First-principles data

crystal	symmetry	method	bulk modulus K [GPa]
monoclinic NiCu₄Ga	C2/m, #12	r²SCAN	165